Relaxed structures from a DFT study of interstitial N at the threading edge (a-type) dislocation in AlN (P63mc)

They can include metastable forms and reference structures, such as a clean host or a free molecule. Learned potentials proposed many of the starting structures, and made any amorphous part.

The defect in the dipole's cell (Al340N341, charge +2, net moment 1 μB), relaxed in r2SCAN:
681
Lattice="26.4386 0 -0.0002 1.6211 26.9622 -0.0001 0 0 9.9566" pbc="T T T"
Al 16.405 16.673 -0.001
Al 20.907 18.986 0.002
Al 18.042 19.328 0.025
Al 15.071 19.517 0.007
Al 16.911 22.121 0.009
Al 13.732 22.263 0
Al 22.169 24.438 0.004
Al 18.766 24.657 0.008
Al 15.466 24.834 0.001
Al 20.057 21.99 0.055
N 8.982 9.053 1.817
N 20.872 19.1 1.847
N 23.588 19.257 1.771
N 22.188 0.132 1.902
N 18.925 0.161 1.913
N 25.488 0.241 1.899
N 15.608 0.345 1.909
N 2.382 0.43 1.897
N 12.286 0.55 1.906
N 5.703 0.6 1.899
N 8.993 0.66 1.903
N 20.574 2.806 1.898
N 23.806 2.824 1.896
N 0.641 2.934 1.896
N 17.333 2.882 1.902
N 3.962 3.109 1.897
N 14.033 3.057 1.903
N 7.325 3.308 1.901
N 10.678 3.283 1.903
N 19.014 5.507 1.893
N 22.19 5.476 1.891
N 25.376 5.524 1.891
N 15.812 5.621 1.899
N 2.165 5.654 1.895
N 12.531 5.834 1.905
N 5.464 5.872 1.903
N 8.986 6.24 1.93
N 20.662 8.186 1.882
N 23.723 8.19 1.88
N 17.62 8.274 1.883
N 26.773 8.289 1.879
N 14.629 8.449 1.88
N 3.332 8.475 1.875
N 11.753 8.726 1.856
N 6.205 8.759 1.851
N 22.193 10.893 1.873
N 19.215 10.954 1.876
N 25.172 10.96 1.871
N 1.677 11.142 1.873
N 16.273 11.126 1.878
N 4.584 11.378 1.866
N 13.371 11.36 1.872
N 7.484 11.617 1.853
N 10.48 11.608 1.855
N 20.723 13.628 1.868
N 23.664 13.627 1.862
N 17.805 13.804 1.878
N 26.574 13.818 1.869
N 3.053 14.031 1.871
N 14.898 14.028 1.879
N 5.984 14.234 1.867
N 11.974 14.23 1.871
N 8.981 14.302 1.866
N 22.205 16.293 1.851
N 19.321 16.462 1.875
N 25.048 16.495 1.858
N 1.528 16.69 1.873
N 16.424 16.703 1.888
N 4.472 16.878 1.874
N 13.482 16.884 1.882
N 7.471 16.977 1.874
N 10.489 16.979 1.877
N 26.393 19.333 1.876
N 18.032 19.364 1.904
N 2.892 19.513 1.878
N 15.069 19.535 1.894
N 5.918 19.629 1.88
N 12.042 19.64 1.887
N 8.981 19.673 1.883
N 20.119 21.891 1.918
N 16.908 22.11 1.91
N 27.445 22.054 1.895
N 4.215 22.22 1.89
N 7.395 22.312 1.891
N 10.563 22.325 1.894
N 13.73 22.256 1.901
N 22.175 24.35 1.939
N 25.503 24.465 1.917
N 18.789 24.598 1.921
N 2.436 24.725 1.897
N 15.475 24.808 1.91
N 5.728 24.887 1.896
N 12.215 24.941 1.903
N 8.979 24.968 1.898
N 24.202 21.615 2.059
N 23.252 20.651 2.156
Al 22.22 18.02 2.447
Al 18.94 1.992 2.48
Al 22.191 1.96 2.477
Al 25.465 2.057 2.473
Al 2.339 2.227 2.475
Al 15.646 2.154 2.482
Al 5.674 2.405 2.476
Al 12.319 2.359 2.481
Al 8.996 2.476 2.478
Al 20.594 4.615 2.477
Al 23.793 4.631 2.476
Al 0.58 4.734 2.475
Al 17.388 4.69 2.479
Al 3.857 4.899 2.478
Al 14.131 4.855 2.482
Al 7.226 5.103 2.496
Al 10.786 5.075 2.503
Al 19.11 7.307 2.479
Al 22.193 7.275 2.477
Al 25.281 7.323 2.477
Al 1.908 7.446 2.479
Al 16.055 7.418 2.482
Al 4.902 7.635 2.481
Al 13.062 7.604 2.484
Al 7.718 7.937 2.49
Al 10.229 7.912 2.487
Al 20.685 9.975 2.477
Al 23.702 9.979 2.475
Al 17.689 10.069 2.479
Al 26.701 10.081 2.474
Al 14.74 10.248 2.477
Al 3.214 10.271 2.473
Al 6.115 10.529 2.47
Al 11.84 10.504 2.472
Al 8.98 10.75 2.469
Al 19.213 12.734 2.477
Al 22.192 12.665 2.474
Al 25.172 12.736 2.471
Al 1.665 12.933 2.47
Al 16.281 12.919 2.478
Al 13.372 13.147 2.476
Al 4.582 13.159 2.471
Al 7.5 13.363 2.474
Al 10.46 13.357 2.475
Al 20.708 15.385 2.477
Al 23.679 15.379 2.471
Al 17.795 15.585 2.483
Al 26.583 15.597 2.465
Al 3.062 15.813 2.472
Al 14.892 15.817 2.483
Al 6 16.003 2.475
Al 11.958 16.002 2.48
Al 8.981 16.068 2.476
Al 19.359 18.224 2.491
Al 25.055 18.249 2.463
Al 1.492 18.466 2.476
Al 16.481 18.49 2.495
Al 4.444 18.657 2.476
Al 13.518 18.666 2.485
Al 7.463 18.755 2.476
Al 10.501 18.757 2.479
Al 26.001 21.046 2.496
Al 18.384 21.119 2.518
Al 2.686 21.284 2.464
Al 15.257 21.313 2.49
Al 5.838 21.41 2.473
Al 12.121 21.424 2.481
Al 8.983 21.457 2.476
Al 23.883 23.548 2.494
Al 20.389 23.686 2.517
Al 27.28 23.836 2.469
Al 17.059 23.899 2.495
Al 4.132 24.006 2.473
Al 13.804 24.047 2.485
Al 7.374 24.102 2.476
Al 10.587 24.116 2.479
Al 22.178 26.242 2.48
Al 25.48 26.326 2.461
Al 18.841 26.412 2.491
Al 2.385 26.521 2.473
Al 15.52 26.61 2.485
Al 5.701 26.684 2.474
Al 12.236 26.744 2.48
Al 8.98 26.77 2.477
Al 21.394 20.721 2.618
N 7.688 7.841 4.34
N 10.262 7.823 4.341
N 6.118 10.501 4.349
N 8.979 10.72 4.326
N 7.506 13.345 4.349
N 23.688 15.356 4.344
N 22.187 17.944 4.297
N 24.999 18.224 4.333
N 18.939 2.005 4.391
N 22.191 1.976 4.388
N 25.469 2.091 4.381
N 15.648 2.17 4.393
N 2.339 2.256 4.384
N 5.676 2.43 4.391
N 12.317 2.381 4.396
N 8.996 2.497 4.393
N 20.595 4.623 4.381
N 23.791 4.644 4.379
N 17.393 4.7 4.384
N 0.576 4.754 4.379
N 3.85 4.921 4.384
N 14.137 4.87 4.389
N 7.236 5.131 4.393
N 10.768 5.107 4.394
N 19.116 7.304 4.372
N 22.193 7.275 4.37
N 25.276 7.323 4.368
N 1.892 7.44 4.366
N 16.07 7.407 4.371
N 4.869 7.61 4.359
N 13.094 7.578 4.363
N 20.683 9.967 4.365
N 23.704 9.973 4.363
N 17.684 10.053 4.367
N 26.706 10.07 4.362
N 14.735 10.227 4.366
N 3.218 10.253 4.361
N 11.836 10.476 4.354
N 19.2 12.715 4.362
N 22.191 12.655 4.357
N 25.185 12.722 4.356
N 1.679 12.915 4.359
N 16.266 12.899 4.368
N 4.594 13.142 4.358
N 13.359 13.127 4.364
N 10.452 13.338 4.351
N 20.69 15.355 4.35
N 17.782 15.565 4.37
N 26.593 15.578 4.351
N 3.066 15.803 4.362
N 14.883 15.8 4.373
N 6.005 15.992 4.36
N 11.952 15.988 4.365
N 8.98 16.059 4.36
N 19.361 18.2 4.365
N 1.449 18.467 4.366
N 16.493 18.479 4.385
N 4.428 18.653 4.37
N 13.525 18.659 4.378
N 7.458 18.752 4.37
N 10.502 18.754 4.372
N 18.457 21.126 4.434
N 25.893 21.096 4.445
N 2.656 21.291 4.378
N 15.287 21.317 4.402
N 5.827 21.418 4.379
N 12.132 21.429 4.387
N 8.983 21.464 4.381
N 23.911 23.612 4.437
N 20.414 23.669 4.433
N 17.079 23.908 4.411
N 27.275 23.863 4.386
N 4.124 24.024 4.386
N 7.372 24.117 4.385
N 10.591 24.13 4.388
N 13.814 24.06 4.397
N 22.175 26.255 4.397
N 18.847 26.421 4.405
N 25.494 26.382 4.373
N 2.385 26.553 4.385
N 15.524 26.628 4.399
N 5.7 26.708 4.387
N 8.981 26.79 4.389
N 12.237 26.763 4.393
N 21.518 20.697 4.478
Al 12.54 5.843 4.941
Al 5.453 5.883 4.937
Al 8.98 6.299 4.86
Al 8.981 8.993 4.939
Al 18.912 0.208 4.969
Al 22.194 0.183 4.966
Al 25.515 0.311 4.961
Al 15.597 0.379 4.974
Al 2.396 0.472 4.964
Al 5.709 0.628 4.964
Al 12.278 0.578 4.969
Al 8.992 0.683 4.965
Al 20.572 2.836 4.965
Al 17.326 2.913 4.966
Al 23.812 2.858 4.962
Al 0.651 2.975 4.96
Al 3.966 3.142 4.959
Al 14.028 3.086 4.964
Al 7.326 3.336 4.955
Al 10.674 3.313 4.956
Al 19.016 5.52 4.962
Al 22.191 5.49 4.961
Al 25.376 5.541 4.958
Al 15.818 5.633 4.958
Al 2.159 5.671 4.953
Al 20.662 8.181 4.964
Al 23.724 8.186 4.962
Al 17.62 8.264 4.965
Al 26.773 8.281 4.961
Al 14.633 8.431 4.965
Al 3.328 8.46 4.961
Al 6.211 8.722 4.952
Al 11.748 8.69 4.954
Al 19.203 10.931 4.966
Al 22.192 10.873 4.964
Al 25.182 10.938 4.962
Al 1.691 11.117 4.96
Al 16.258 11.101 4.966
Al 13.355 11.333 4.963
Al 4.6 11.352 4.959
Al 7.497 11.585 4.958
Al 10.467 11.576 4.959
Al 20.707 13.586 4.967
Al 23.674 13.586 4.963
Al 17.783 13.77 4.969
Al 26.598 13.778 4.96
Al 3.076 14.004 4.961
Al 14.876 13.999 4.968
Al 6.002 14.21 4.962
Al 11.957 14.205 4.965
Al 8.981 14.283 4.961
Al 22.185 16.208 4.953
Al 19.297 16.416 4.977
Al 25.076 16.41 4.961
Al 1.546 16.662 4.966
Al 16.403 16.672 4.977
Al 4.487 16.858 4.966
Al 13.468 16.862 4.973
Al 7.476 16.963 4.966
Al 10.484 16.965 4.968
Al 20.861 19.022 5.006
Al 18.034 19.33 4.995
Al 26.352 19.3 4.986
Al 2.883 19.499 4.974
Al 15.067 19.519 4.985
Al 5.918 19.623 4.97
Al 12.04 19.633 4.975
Al 8.981 19.669 4.97
Al 16.917 22.118 5.001
Al 27.492 22.095 4.984
Al 4.224 22.234 4.97
Al 7.399 22.323 4.969
Al 10.565 22.334 4.972
Al 13.731 22.264 4.981
Al 22.14 24.445 4.977
Al 18.778 24.626 4.991
Al 25.597 24.623 4.957
Al 2.464 24.774 4.97
Al 15.467 24.832 4.981
Al 5.738 24.915 4.968
Al 8.982 24.988 4.968
Al 12.212 24.961 4.973
Al 23.488 18.91 5.052
Al 20.175 21.872 5.057
Al 24.394 21.995 5.197
N 11.753 8.726 6.834
N 6.205 8.76 6.83
N 8.982 9.053 6.795
N 25.174 10.955 6.849
N 4.585 11.379 6.845
N 13.37 11.36 6.85
N 7.484 11.617 6.831
N 10.479 11.608 6.833
N 20.716 13.606 6.844
N 23.667 13.609 6.839
N 26.577 13.814 6.848
N 3.054 14.032 6.849
N 5.984 14.235 6.845
N 11.973 14.23 6.849
N 8.981 14.302 6.844
N 22.189 16.228 6.814
N 25.053 16.473 6.839
N 23.46 19.134 6.84
N 26.354 19.323 6.845
N 22.194 0.148 6.886
N 18.919 0.179 6.887
N 15.611 0.339 6.888
N 25.509 0.278 6.876
N 2.388 0.437 6.875
N 12.288 0.547 6.885
N 5.705 0.6 6.878
N 8.995 0.659 6.882
N 20.572 2.812 6.877
N 23.809 2.831 6.874
N 0.648 2.946 6.873
N 17.33 2.887 6.88
N 3.964 3.112 6.875
N 14.034 3.055 6.881
N 7.326 3.308 6.88
N 10.678 3.281 6.881
N 19.013 5.508 6.872
N 22.19 5.477 6.869
N 25.378 5.527 6.869
N 15.81 5.621 6.877
N 2.168 5.657 6.873
N 12.531 5.833 6.884
N 5.466 5.873 6.881
N 8.986 6.24 6.909
N 20.661 8.184 6.86
N 23.724 8.189 6.858
N 17.618 8.272 6.861
N 26.775 8.288 6.857
N 14.628 8.448 6.858
N 3.333 8.477 6.854
N 19.212 10.947 6.854
N 22.192 10.886 6.85
N 1.678 11.142 6.851
N 16.271 11.124 6.857
N 17.801 13.796 6.857
N 14.896 14.027 6.858
N 19.311 16.442 6.86
N 1.525 16.691 6.852
N 16.421 16.701 6.867
N 4.47 16.879 6.853
N 13.481 16.884 6.86
N 7.47 16.978 6.852
N 10.488 16.979 6.855
N 20.849 19.025 6.875
N 18.033 19.354 6.879
N 2.876 19.514 6.86
N 15.069 19.534 6.872
N 5.913 19.629 6.86
N 12.042 19.64 6.866
N 8.98 19.673 6.861
N 16.953 22.095 6.906
N 27.479 22.078 6.872
N 4.218 22.221 6.87
N 7.397 22.311 6.87
N 10.567 22.324 6.873
N 13.742 22.253 6.883
N 22.167 24.431 6.889
N 18.812 24.577 6.906
N 25.581 24.596 6.86
N 2.448 24.74 6.877
N 15.485 24.8 6.891
N 5.73 24.889 6.875
N 12.219 24.939 6.882
N 8.98 24.968 6.877
N 20.288 21.824 6.972
N 24.265 21.94 7.049
Al 21.815 20.564 7.341
Al 6.116 10.529 7.448
Al 11.84 10.504 7.45
Al 8.98 10.75 7.447
Al 1.667 12.932 7.45
Al 4.582 13.16 7.449
Al 23.68 15.36 7.446
Al 24.983 18.252 7.441
Al 26.008 21.065 7.429
Al 23.925 23.8 7.407
Al 18.935 2.001 7.459
Al 22.191 1.974 7.456
Al 25.475 2.078 7.456
Al 2.342 2.232 7.454
Al 15.647 2.151 7.459
Al 5.675 2.406 7.455
Al 12.32 2.357 7.459
Al 8.997 2.476 7.456
Al 20.593 4.618 7.456
Al 23.793 4.636 7.454
Al 0.584 4.74 7.455
Al 17.386 4.692 7.457
Al 3.859 4.901 7.457
Al 14.131 4.854 7.46
Al 7.227 5.104 7.475
Al 10.787 5.074 7.481
Al 19.109 7.307 7.458
Al 22.193 7.275 7.456
Al 25.282 7.324 7.455
Al 1.909 7.448 7.457
Al 16.054 7.418 7.461
Al 4.902 7.636 7.459
Al 13.061 7.604 7.462
Al 7.718 7.937 7.468
Al 10.228 7.911 7.466
Al 20.683 9.972 7.455
Al 23.702 9.977 7.453
Al 17.686 10.065 7.458
Al 26.703 10.08 7.453
Al 14.738 10.247 7.456
Al 3.215 10.271 7.452
Al 19.207 12.723 7.456
Al 22.191 12.657 7.451
Al 25.176 12.73 7.45
Al 16.277 12.916 7.457
Al 13.37 13.147 7.454
Al 7.499 13.364 7.452
Al 10.46 13.357 7.454
Al 20.696 15.356 7.455
Al 17.787 15.577 7.461
Al 26.581 15.595 7.45
Al 3.06 15.815 7.452
Al 14.889 15.817 7.46
Al 5.999 16.004 7.453
Al 11.957 16.002 7.458
Al 8.98 16.069 7.455
Al 22.185 17.927 7.453
Al 19.345 18.206 7.474
Al 1.463 18.469 7.458
Al 16.483 18.492 7.47
Al 4.435 18.658 7.454
Al 13.52 18.667 7.463
Al 7.46 18.755 7.455
Al 10.501 18.758 7.457
Al 18.486 21.099 7.46
Al 2.69 21.288 7.46
Al 15.281 21.31 7.463
Al 5.839 21.411 7.454
Al 12.127 21.423 7.459
Al 8.984 21.457 7.455
Al 20.439 23.654 7.471
Al 17.079 23.889 7.469
Al 27.29 23.863 7.457
Al 4.135 24.009 7.454
Al 13.81 24.044 7.463
Al 7.375 24.102 7.455
Al 10.589 24.116 7.458
Al 22.161 26.279 7.463
Al 18.848 26.403 7.46
Al 25.514 26.388 7.463
Al 2.393 26.534 7.455
Al 15.524 26.605 7.461
Al 5.703 26.686 7.454
Al 12.238 26.743 7.458
Al 8.981 26.769 7.455
Al 23.998 21.799 9.092
N 22.368 20.677 9.212
N 22.194 7.274 9.349
N 25.276 7.322 9.347
N 1.892 7.439 9.344
N 16.07 7.407 9.349
N 4.868 7.61 9.338
N 13.094 7.578 9.342
N 7.687 7.841 9.318
N 10.262 7.823 9.319
N 20.683 9.966 9.344
N 23.704 9.971 9.341
N 17.684 10.053 9.346
N 26.706 10.069 9.34
N 14.736 10.228 9.345
N 3.218 10.253 9.339
N 6.118 10.501 9.328
N 11.836 10.476 9.332
N 8.979 10.721 9.304
N 19.199 12.713 9.342
N 22.192 12.652 9.337
N 25.186 12.719 9.335
N 1.677 12.917 9.339
N 16.267 12.9 9.346
N 4.593 13.143 9.336
N 13.359 13.127 9.342
N 7.505 13.346 9.327
N 10.452 13.338 9.329
N 20.694 15.349 9.334
N 23.688 15.347 9.323
N 17.786 15.571 9.349
N 26.584 15.583 9.337
N 3.061 15.806 9.341
N 6.002 15.993 9.338
N 11.952 15.989 9.343
N 8.979 16.059 9.339
N 22.197 17.903 9.316
N 24.979 18.223 9.314
N 1.433 18.472 9.347
N 4.421 18.655 9.347
N 7.456 18.753 9.348
N 25.829 21.07 9.323
N 23.866 23.66 9.33
N 18.938 2.007 9.372
N 22.192 1.974 9.367
N 25.466 2.079 9.365
N 15.647 2.174 9.371
N 2.337 2.252 9.364
N 5.675 2.429 9.369
N 12.317 2.381 9.374
N 8.996 2.497 9.372
N 20.596 4.623 9.36
N 23.792 4.642 9.358
N 17.392 4.7 9.363
N 0.575 4.75 9.358
N 3.849 4.919 9.363
N 14.137 4.871 9.367
N 7.235 5.131 9.371
N 10.768 5.107 9.372
N 19.116 7.304 9.35
N 14.885 15.801 9.351
N 19.376 18.218 9.354
N 16.503 18.482 9.364
N 13.528 18.659 9.357
N 10.502 18.754 9.351
N 18.503 21.113 9.392
N 2.625 21.295 9.369
N 15.296 21.314 9.376
N 5.818 21.418 9.359
N 12.133 21.428 9.365
N 8.981 21.464 9.359
N 20.429 23.693 9.399
N 17.086 23.908 9.388
N 27.247 23.854 9.371
N 4.117 24.022 9.365
N 7.37 24.117 9.364
N 10.591 24.129 9.367
N 13.816 24.059 9.374
N 22.167 26.259 9.388
N 25.487 26.349 9.381
N 18.847 26.433 9.377
N 2.38 26.544 9.366
N 15.525 26.628 9.376
N 5.698 26.706 9.366
N 8.98 26.789 9.368
N 12.238 26.762 9.371
Al 8.98 6.299 9.839
Al 23.456 19.116 9.803
Al 22.193 0.177 9.944
Al 25.505 0.29 9.945
Al 2.391 0.466 9.943
Al 5.707 0.627 9.942
Al 12.278 0.578 9.947
Al 8.992 0.683 9.943
Al 20.573 2.835 9.944
Al 17.326 2.914 9.945
Al 23.812 2.855 9.941
Al 0.648 2.969 9.94
Al 3.964 3.14 9.938
Al 14.027 3.088 9.942
Al 7.325 3.336 9.933
Al 10.674 3.313 9.934
Al 19.016 5.52 9.94
Al 22.191 5.489 9.94
Al 25.376 5.54 9.937
Al 15.817 5.633 9.937
Al 2.158 5.668 9.932
Al 12.539 5.844 9.919
Al 5.452 5.882 9.915
Al 20.662 8.18 9.942
Al 23.724 8.185 9.94
Al 17.62 8.264 9.944
Al 26.773 8.28 9.939
Al 14.633 8.432 9.943
Al 3.328 8.459 9.939
Al 6.21 8.721 9.931
Al 11.748 8.691 9.933
Al 8.981 8.993 9.917
Al 19.203 10.93 9.946
Al 22.192 10.872 9.943
Al 25.182 10.937 9.941
Al 1.69 11.118 9.939
Al 16.259 11.102 9.945
Al 13.355 11.333 9.941
Al 4.599 11.353 9.937
Al 7.496 11.586 9.936
Al 10.466 11.577 9.937
Al 20.707 13.583 9.947
Al 23.675 13.583 9.941
Al 17.784 13.772 9.948
Al 26.595 13.783 9.937
Al 3.073 14.006 9.939
Al 14.876 13.999 9.947
Al 6.001 14.211 9.94
Al 11.956 14.205 9.944
Al 8.981 14.283 9.94
Al 22.194 16.194 9.949
Al 25.059 16.437 9.926
Al 1.537 16.668 9.941
Al 4.483 16.859 9.944
Al 7.475 16.964 9.944
Al 10.483 16.965 9.946
Al 26.319 19.316 9.942
Al 2.87 19.5 9.949
Al 5.913 19.623 9.947
Al 8.98 19.669 9.948
Al 27.401 22.071 9.943
Al 4.206 22.232 9.948
Al 7.395 22.322 9.947
Al 10.564 22.333 9.95
Al 25.527 24.538 9.95
Al 2.444 24.759 9.946
Al 5.733 24.912 9.946
Al 8.981 24.987 9.946
Al 18.913 0.211 9.953
Al 15.594 0.385 9.951
Al 19.306 16.415 9.954
Al 13.468 16.862 9.952
Al 12.041 19.633 9.953
Al 12.212 24.96 9.95
